MACE-MPA-0 (machine-learned potential) run on BaSrRuO4 (barium strontium ruthenium oxide) [I4mm], (100)-oriented surface, 9.7 Å thick film finished: surface formation energy = 0.94 J m-2
PBEsol run on In3Al3AsP2Bi3 [Cm] (remark: doubtful: it includes the strain energy of another functional's geometry) finished: mixing enthalpy with respect to R3m InAlAsBi and R3m InAlPBi = -0.550 meV per atom
PBEsol run on La-Ga compound LaGa2 [P6/mmm] finished: density of states within about 0.2 eV of the Fermi energy = 0.555 states/eV per atom, ⟨v_F⟩ = 4.565 10⁵ m/s
vdW-DF-cx run on AuCd-type MoIr, (001)-oriented surface, 4.8 Å thick film finished: work function φ = 5.05 eV
PBE+D3(BJ) run on CdI2-type MgI2, 2D slab, 4 ML finished: E_vac − E_CBM = 2.75 eV
MACE-MPA-0 (machine-learned potential) run on Be3ZnO4 (beryllium zinc oxide) [Amm2] finished: K_0 = 158 GPa
PBEsol run on Hf2ZrC3 [P-3m1], neutral C interstitial, 24-atom cell, from the pure elements finished: energy of formation = 4.01 eV
PBE run on TiWN [P31m] finished: density of states within about 0.4 eV of the Fermi energy = 0.453 states/eV per atom
PBE run on Li6SiWS8 [P-42m], neutral Li vacancy (V_Li) (site 2 of 3), 32-atom host supercell, chemical potentials taken from the elemental phases finished: energy of formation = 2.70 eV
HSE06@PBE run on PbSnO2 (lead tin oxide) [Pmma], 2D slab, number of layers: 1 finished: E_vac − E_VBM = 5.29 eV
PET-OMat-S (machine-learned potential) run on ordered Zr0.25Ti0.75O2 [I-42m] finished: volume = 10.6 Å³/atom
r2SCAN run on YAlSi (yttrium aluminum silicide) [Cmcm], neutral Si vacancy (V_Si), 36-atom host supercell, chemical potentials taken from the elemental phases finished: energy of formation = 1.56 eV
rev-vdW-DF2 run on NbWCN [P3m1] finished: density of states within about 0.4 eV of the Fermi energy = 0.252 states/eV per atom
PBEsol run on CaGa2As2 (calcium gallium arsenide) [R-3m], (11-20)-oriented surface, 8.1 Å thick film finished: E_vac − E_VBM = 3.75 eV
PBE run on VWN2 (vanadium tungsten nitride) [Imm2], (100)-oriented surface, 7.1 Å thick film finished: surface formation energy = 2.56 J m-2
BLYP run on Sc2In3GaN6 (scandium indium gallium nitride) [P4mm], substitutional Cd on the Sc site (Cd_Sc) (site 1 of 2), 1 out of 8 (remark: doubtful: it includes the strain energy of another functional's geometry) finished: substitution energy = 5.83 eV
r2SCAN run on GaAl4As3Sb2 [R3m], (11-20) surface, 6.2 Å film finished: E_vac − E_VBM = 5.34 eV
PBE run on La4ScIn3O12 [P-1] finished: volume = 14.4 Å³/atom
PBE run on Sc2InAl2N5 [Cm], neutral N vacancy (next to 2 Al, 2 In and 2 Sc), 30-atom cell finished: computed largest gap near E_F = 1.111 eV, computed energy gap between occupied and unoccupied states = 0.000 eV
r2SCAN+rVV10 run on WMoSe2Te2 [P3m1], neutral Mo-on-W antisite (site 1 of 2), 36-atom cell, from the pure elements finished: energy of formation = -0.58 eV
PBEsol run on Fe-Mn-Pt-Ni compound Fe2MnPtNi4 [Pmm2] finished: a-axis lattice constant = 3.594 Å, cell length b = 3.572 Å, lattice constant c = 7.191 Å, mass per unit volume = 10.73 g/cm3, average nearest-neighbor distance = 2.486 Å, mean nearest-neighbour (NN) distance of manganese for a coordination number of 12 = 2.556 Å
PBE run on ordered Cd0.5Zn0.5SnO3 [R3] finished: K_0 = 126 GPa
PBEsol run on ordered Ga0.75Al0.25As [Pm], substitutional Fe on the Ga site (Fe_Ga) (site 1 of 3), 1 out of 12 (remark: doubtful: the moment doesn't fit the electron count, so bands are partly filled on this k-mesh) finished: total spin moment m_s of the cell = 4.798 μB, maximum local spin moment = 3.153 μB
LDA run on ordered GeSe0.75Te0.25 [Cmc2_1] finished: hole effective mass (harmonic mean over directions) = 0.332 mₑ
PBE+D3(BJ) run on 3R-NbS2, 2D slab, 4 ML finished: work function φ = 6.10 eV
LDA run on ordered W0.75Mo0.25Te2 [Pm] finished: computed energy gap = 0.00 eV
PBEsol run on ordered In0.6Ga0.2Al0.2Sb [R3m], (11-20)-oriented surface, 9.0 Å thick film finished: surface formation energy = 0.46 J m-2
PET-OMat-S+D3(BJ) (machine-learned potential) run on CsCl-type RbBr, (110)-oriented surface, 11.5 Å thick film finished: surface formation energy = 0.26 J m-2
PBE run on LuSc2F9 (lutetium scandium fluoride) [Cmmm], substitutional Bi on the Sc site (Bi_Sc), 1 out of 4 finished: substitution energy = 7.12 eV
LDA run on Ti4PtNi3Si4 (titanium platinum nickel silicide) [Pm] finished: density of states within about 0.4 eV of the Fermi energy = 0.534 states/eV per atom
PBE run on Nb2SbO7F [Amm2] finished: formation enthalpy = -2.24 eV per atom
PBE+D3(BJ) run on Ba3P4 (barium phosphide) [Cc], neutral interstitial Ba (Ba_i), supercell of 28 atoms, under phosphorus-rich conditions (remark: doubtful: it includes the strain energy of another functional's geometry) finished: energy of formation = 3.44 eV